Simulation summary

Task: estimate the r²SCAN result for Al2RuB6 (#166) (R-3m order with 67% unlike pairs).
Answer: volume 8.5 Å³ per atom

Task: estimate the TASK result for InNaTe2 (#140) (at 1 GPa).
Answer: m_h* (harmonic average over directions) 0.541 m_0

Task: estimate the PBEsol result for ScLiS2 (#166).
Answer: volume 17.3 Å³ per atom

Task: estimate the PBEsol result for SnMg4SiO8 (#156) (+1.5% uniaxial strain along [0001], other dimensions held).
Answer: wavenumber of the lowest-lying optical phonon at the Brillouin zone centre (negative if imaginary) 93.31 cm⁻¹, ε_∞ (isotropic average) 3.257, static refractive index n(0) averaged over directions 1.805 and extraordinary minus ordinary refractive index 0.071

Q: What does PBE give for AlIn6As4Sb3 (#160) (+1% biaxial strain in the (0001) plane)?
A: The energy difference ΔE with respect to the unstrained lattice is 1.825 meV per atom and the direction-averaged in-plane stress σ_ip (positive for tension) is 0.913 GPa.

Q: What does PBEsol give for a 2D slab of In2S3 (on the lattice of Sb2S3)?
A: The mean nearest-neighbour (NN) spacing is 2.466 Å, the separation of the outermost nuclei along the surface normal is 4.309 Å and the avg. 1NN shell distance (In site) is 2.544 Å.

Task: estimate the PBEsol result for Ti2ZrHfO8 (#6) (+1.5% uniaxial strain along [010]).
Answer: energy difference ΔE with respect to the unstrained lattice 1.125 meV per atom and stress along the uniaxial loading direction (positive for tension) 2.601 GPa

Q: What does PBEsol give for BiY2O2 (#139)?
A: The theoretical bandgap energy is 0.00 eV.
Measurements on it find a band gap of 0 eV (a metal, no gap).